Simulation summary

At the DFT-PBEsol level, Cs₂SrCaBr₆ (space group Fm-3m) shows an arithmetic mean of the Voigt and Reuss shear moduli of 9.26 GPa, a Hill-averaged Young's modulus of 24.16 GPa, a second-order elastic constant C11 of 48.16 GPa, a second-order elastic constant C12 of 6.72 GPa and a second-order elastic constant C44 of 5.03 GPa.

According to SevenNet-0+D3(BJ) (machine-learned potential), MgCd₃S₂Se₂ (space group Pm) has an arithmetic mean of the Voigt and Reuss shear moduli of 7.83 GPa, a Hill-averaged Young's modulus of 22.33 GPa, a Hill-averaged Poisson ratio of 0.427, a speed of sound (longitudinal, polycrystalline) of 3.638 km/s, a shear sound speed (polycrystalline) of 1.301 km/s and an elastic Debye temperature θ_D of 148.2 K.

At the PET-OMat-S (machine-learned potential) level, SrMoF₆ (space group P312) shows an arithmetic mean of the Voigt and Reuss shear moduli of 10.42 GPa, a Hill-averaged Young's modulus of 27.66 GPa, a second-order elastic constant C11 of 29.23 GPa, a second-order elastic constant C12 of 19.54 GPa, a second-order elastic constant C13 of 26.55 GPa and a second-order elastic constant C33 of 57.11 GPa.

At the MACE-MPA-0 (machine-learned potential) level, NaAlVO₄ (space group I-4) shows an arithmetic mean of the Voigt and Reuss shear moduli of 20.43 GPa, a Hill-averaged Young's modulus of 53.07 GPa, a second-order elastic constant C11 of 71.36 GPa, a second-order elastic constant C12 of 26.24 GPa, a second-order elastic constant C13 of 35.15 GPa and a second-order elastic constant C33 of 60.28 GPa.

At the PET-OMAD-S (machine-learned potential) level, Ba₂Sr₂Cd₄Si₃Ge (space group I4mm) shows an arithmetic mean of the Voigt and Reuss shear moduli of 25.45 GPa, a Hill-averaged Young's modulus of 63.33 GPa, a second-order elastic constant C11 of 79.17 GPa, a second-order elastic constant C12 of 20.94 GPa, a second-order elastic constant C13 of 25.84 GPa and a second-order elastic constant C33 of 67.89 GPa.

At the SevenNet-l3i5 (machine-learned potential) level, LaMo₂Si₂N (space group I4/mmm) (remark: doubtful: the cell is unstable against strain in DFT) shows an arithmetic mean of the Voigt and Reuss shear moduli of 39.19 GPa, a Hill-averaged Young's modulus of 109.6 GPa, a second-order elastic constant C11 of 195.4 GPa, a second-order elastic constant C12 of 182.0 GPa, a second-order elastic constant C13 of 129.8 GPa and a second-order elastic constant C33 of 354.2 GPa.

At the DFT-PBEsol level, CuAg (space group Fd-3m) shows an arithmetic mean of the Voigt and Reuss shear moduli of 48.02 GPa, a Hill-averaged Young's modulus of 128.9 GPa, a second-order elastic constant C11 of 170.8 GPa, a second-order elastic constant C12 of 119.4 GPa, a second-order elastic constant C44 of 72.88 GPa and a Hill-averaged Poisson ratio of 0.343.

At the SevenNet-0 (machine-learned potential) level, MoNiRu (space group P-6m2) shows an arithmetic mean of the Voigt and Reuss shear moduli of 65.96 GPa, a Hill-averaged Young's modulus of 184.5 GPa, a second-order elastic constant C11 of 421.6 GPa, a second-order elastic constant C12 of 265.9 GPa, a second-order elastic constant C13 of 209.4 GPa and a second-order elastic constant C33 of 505.3 GPa.

According to MACE-MPA-0 (machine-learned potential), Sr₆As₃ICl₂ (space group C2/m) has an arithmetic mean of the Voigt and Reuss shear moduli of 16.56 GPa, a Hill-averaged Young's modulus of 41.74 GPa, a Γ-point frequency of the computational cell's topmost phonon branch of 170.1 cm^-1, an energy relative to the composition-weighted average of Sr₂AsCl and Sr₂AsI in their R-3m forms of 9.993 meV/atom, a Hill-averaged Poisson ratio of 0.260 and a speed of sound (longitudinal, polycrystalline) of 3.625 km/s.

At the PET-OMAD-S (machine-learned potential) level, Cs3NaMoWO8 (space group P3m1) shows an arithmetic mean of the Voigt and Reuss shear moduli of 12.00 GPa, a Hill-averaged Young's modulus of 31.03 GPa, a Γ-point frequency of the computational cell's topmost phonon branch of 919.8 cm^-1, an energy relative to the composition-weighted average of Cs₃NaMo₂O₈ and Cs₃NaW₂O₈ in their P-3m1 forms of -0.021 meV/atom, a Hill-averaged Poisson ratio of 0.293 and a speed of sound (longitudinal, polycrystalline) of 2.896 km/s.

According to SevenNet-l3i5 (machine-learned potential), Sc₂CrN₃ (space group I4/mmm) (remark: not the ground state) has an arithmetic mean of the Voigt and Reuss shear moduli of 104.4 GPa, a Hill-averaged Young's modulus of 255.7 GPa, a second-order elastic constant C11 of 296.5 GPa, a second-order elastic constant C12 of 91.17 GPa, a second-order elastic constant C13 of 74.91 GPa and a second-order elastic constant C33 of 316.3 GPa.

At the PET-OMAD-S (machine-learned potential) level, TiV₂C₂ (space group R-3m) shows an arithmetic mean of the Voigt and Reuss shear moduli of 114.8 GPa, a Hill-averaged Young's modulus of 293.1 GPa, a second-order elastic constant C11 of 421.7 GPa, a second-order elastic constant C12 of 103.1 GPa, a second-order elastic constant C13 of 128.8 GPa and a second-order elastic constant C33 of 408.6 GPa.